First-principles data

r2SCAN + SOC run on La2OSeF2 (#166), hole carriers finished: S at carrier concentration 1e+18 cm⁻³ and T = 600 K = 629 μV/K, S at carrier concentration 1e+19 cm⁻³ and T = 600 K = 432 μV/K, S at carrier concentration 1e+20 cm⁻³ and T = 600 K = 240 μV/K, S at carrier concentration 1e+21 cm⁻³ and T = 600 K = 96 μV/K